Calculations on Nb2Mn3Ir (No. 194) with r²SCAN yield a n(Nb 4d) per atom summed over filled states of 4.3, a normalized first moment of the occupied Nb 4d projected density of states about EF of -2.14 eV, a n(Mn 3d) per atom summed over filled states of 5.7, a normalized first moment of the occupied Mn 3d projected density of states about EF of -2.89 eV, a n(Ir 5d) per atom summed over filled states of 7.9 and a normalized first moment of the occupied Ir 5d projected density of states about EF of -3.74 eV.
Calculations on C3H5CuN4S (No. 14) with r²SCAN+rVV10 yield a formation energy from the elements of 0.04 eV per atom.
With r²SCAN, we obtain for CuCo2Se4 (No. 12) a mean interband ε″ (800–2500 nm) of 23.
Calculations on La3RhPdPtSn3 (No. 174) with r²SCAN yield a R(450 nm) of 46 %, a R(550 nm) of 49 %, a R(633 nm) of 52 % and a R(650 nm) of 54 %.